Computed values

1. tetragonal BaBiSe2F [P4/nmm], +1.5% uniaxial strain along [110], other dimensions held: evGW0@r2SCAN calculated minimum vertical band gap 0.768 eV
2. CO2 [Pnma], started as Pna21: r2SCAN0 calculated minimum vertical band gap 9.570 eV
3. TeSe3O [P1], +3% biaxial strain in the (001) plane, other dimensions held: DD-r2SCANH calculated minimum vertical band gap 1.915 eV
4. orthorhombic RbAu2PSe4 [I222], +0.75% biaxial strain in the (001) plane: DFT (r2SCAN) calculated minimum vertical band gap 1.473 eV
5. triclinic C4H5BrIN3 [P-1]: rev-vdW-DF2 calculated minimum vertical band gap 1.797 eV
6. orthorhombic LiCdCl3 [Cmc21], on the lattice of LiZnCl3: HSE06+D3(BJ) calculated minimum vertical band gap 4.770 eV
7. rhombohedral rubidium hexafluorotantalate(V) [R-3m]: AM05 calculated minimum vertical band gap 6.561 eV
8. C2N2Te3 [Pnma], at 1 GPa: rSCAN calculated minimum vertical band gap 1.612 eV
9. CH7N7O4 [Pc], +1.5% biaxial strain in the (001) plane: B3LYP calculated minimum vertical band gap 4.256 eV
10. trigonal HfSn4Se10 [P-3m1], -1.5% uniaxial strain along [1-100]: r2SCAN+D3(BJ) calculated minimum vertical band gap 1.217 eV
11. tetragonal Ag2BiGaS4 [I-42m], on the lattice of Ag2InGaS4: hybrid DFT (HSE06) calculated minimum vertical band gap 2.136 eV
12. NaGaCl3Br [Cm], -2.4% uniaxial strain along [010]: r2SCAN-L calculated minimum vertical band gap 4.220 eV
13. rhombohedral Na2InBiI6 [R3], -0.5% biaxial strain in the (0001) plane: B3PW91 calculated minimum vertical band gap 2.651 eV
14. orthorhombic PdAgCuO4 [Imma]: hybrid DFT (HSE06) (remark: doubtful) calculated minimum vertical band gap 0.779 eV
15. Rb2SnH5F [I4mm]: DFT (r2SCAN) calculated minimum vertical band gap 2.623 eV
16. Ca2SiSe4 [P21/m]: DFT (r2SCAN) calculated minimum vertical band gap 2.542 eV